First-principles data

Q: What does r²SCAN+rVV10 give for Hf0.5Zr0.5O2 (polar orthorhombic Pca2₁) doped with Lu on 6.25% of the cation sublattice and charge-balanced by vacancies on 1.56% of O sites (clamped to the polar phase's (111) plane at 0% biaxial strain, in its own lowest orientation, one quasi-random Hf15Zr15Lu2O63 cell)?
A: The mean Lu charge state from Bader partitioning, positive for electron loss is 2.21 e, the mean Hf charge state from Bader partitioning, positive for electron loss is 2.73 e, the mean Zr charge state from Bader partitioning, positive for electron loss is 2.69 e and the mean O charge state from Bader partitioning, positive for electron loss is -1.36 e.

Q: What does r²SCAN+rVV10 give for Lu-doped monoclinic HfO2 (P21/c) with Lu on 6.25% of cation sites and charge-compensating vacancies on 1.56% of O sites (clamped to the polar phase's (111) plane at 0% biaxial strain, in its own lowest orientation, one quasi-random Hf30Lu2O63 cell) (remark: the monoclinic phase is strongly distorted)?
A: The mean Lu charge state from Bader partitioning, positive for electron loss is 2.21 e, the mean Hf charge state from Bader partitioning, positive for electron loss is 2.73 e and the mean O charge state from Bader partitioning, positive for electron loss is -1.37 e.